DFT results

Calculations on P21/c HfO₂ with 6.25% of the cations replaced by Lu and 6.25% by Ta (stress-free, one quasi-random Hf28Lu2Ta2O64 cell) with hybrid DFT (HSE06) (remark: not checked against measurements) yield a computed band gap (counting any defect levels) of 5.25 eV.
Calculations on the 4-formula-unit SrTiO₃ perovskite supercell with 3 Ba substituted for Sr (lowest arrangement found, (001) film clamped to the lattice of SrRuO3, space group P4mm) with r2SCAN+rVV10 (remark: not checked against measurements; for one orientation of the dopants) yield a largest displacement of O from its ideal site of 0.05 Å.
With PBE0-D3(BJ)/SMD//B3LYP-D4 with no outer waters, we obtain for the aqueous conversion of [Zn(NH2OH)2(H2O)4]²⁺ (octahedral, singlet, ligand bound by 1 O on N and 1 amine N, protonated at O on N and amine N) to [Zn(NH2OH)2(H2O)4]²⁺ (octahedral, singlet, ligand bound by 1 O on NH and 1 amine N, protonated at O on N and coordinated O on N) (ligand, in any protonation state: hydroxylamine) (remark: not checked against measurements; a structure keeps a stray imaginary mode) a standard Gibbs energy change at 25 °C of 23.8 kJ/mol.
With B3LYP-D4/C-PCM, we obtain for the first transition state in the aqueous cleavage of the Si-N bond of SiF3-NHSiH3 (a cluster model of silicon nitride) by HF with H3O⁺ (3 further explicit waters, etchant at 1 mol/L, its parts already together, associative path; at this point: Si-F forms and H transfer) (remark: the vibrations don't confirm a saddle) a Si-N distance (bond to the leaving group) of 1.670 Å, a magnitude of the imaginary frequency of 18 cm-1, a Si-F distance (forming bond) of 2.756 Å and an angle between the forming bond and the bond to the leaving group of 78 degrees.
With PBEsol on rescaled r2SCAN geometries, we obtain for a free-standing 0.46 nm diameter [010] nanowire of PtSi (space group Pnma) (4 atoms per repeat, as Pt2Si2) (remark: this method missed its lab check on elements' work functions; the relaxation wasn't fully converged) a work function of 4.36 eV.
With r2SCAN+rVV10, we obtain for adsorbed CF₂ on bare Cu(111) (coverage 1.14 per nm², intact) (remark: this method missed its lab check) an adsorption energy (negative if bound) of -1.67 eV.
With LAK on r2SCAN geometries, we obtain for an O atom (bonded to 3 In and 1 Zn; 3.56 Å from the defect) (the lower in coupling of 2 such) at interstitial H (charge -1; as H on metal; nearest metals In at 1.7 Å, Ga at 1.9 Å, Ga at 2.9 Å, In at 3.4 Å and In at 3.5 Å) in am-InGaZnO₄ (remark: such values missed their lab check; a learned potential made the glass; usually not the lowest form at this charge) a quadrupole coupling C_Q of ¹⁷O of 2.02 MHz.
With rev-vdW-DF2, we obtain for cuprous nitride (space group Pm3̄m, cubic) a shortest Cu-Cu distance of 2.694 Å and a shortest Cu-N distance of 1.905 Å.